Computed values

Calculations on CoPt2 (space group I41/amd) (spins alternating (110) planes) with optPBE-vdW yield a net spin moment of 0.00 μB per atom.
With optB86b-vdW+SOC, we obtain for cubic Pu₄As₃P (space group Pm3̄m) (+1.5% biaxial strain parallel to (001)) a net spin moment of 2.27 μB per atom.
With PBEsol+SOC, we obtain for trigonal Ba₃MnSb₂O₆ (space group P3̄m1) (at p = 6 GPa) a net spin moment of 0.36 μB per atom.
Calculations on Rb2KHoF6 (space group I4/m) with DFT-HSE06 yield a net spin moment of 0.40 μB per atom.